Computed values

According to r2SCAN+rVV10, La6PdTe2 [P-62m, No. 189] has an average volume per atom of 31 Å3/atom.

According to r²SCAN, Tl3Sr2BiO8 [R3m, No. 160] has an E_form of -1.5 eV per atom.

At the r²SCAN level, Chevrel phase LuMo6S8 shows a mean Bader effective charge Q_B of Lu of 2.05 e, a mean Bader effective charge Q_B of Mo of 0.98 e and a mean Bader effective charge Q_B of S of -0.99 e.

According to r²SCAN, Y3Co2Pt [P4/mmm, No. 123] has a shortest Y–Co bond length of 2.93 Å and a shortest Y–Pt bond length of 2.99 Å.

At the HSE06 level, Rb2ReH9 [P-62m, No. 189] shows a calculated minimum direct band gap of 6.40 eV, a calculated energy gap including spin-orbit interaction of 6.10 eV and a calculated direct band gap with SOC of 6.21 eV.

According to r²SCAN, Pd3(AsO4)2 [P-1] has a conduction-band effective mass at 16° from the c axis of 1.0 m_0, an electron eff. mass (27° off the (100) normal) of 2.2 m_0 and an electron m* at 13° relative to [110] of 30 m_0.

According to r²SCAN, Y2MgPtO6 [R3, No. 146] has a hole effective mass m_h* in the (001) plane of 2.5 m_0 and a c-axis hole effective mass of 2.3 m_0.

According to r2SCAN+U, Sr2CrUO6 [P2_1/c, No. 14] has a mean Bader effective charge Q_B of Sr of 1.62 e, a mean Bader effective charge Q_B of Cr of 1.89 e, a mean Bader effective charge Q_B of U of 2.72 e and a mean Bader effective charge Q_B of O of -1.31 e.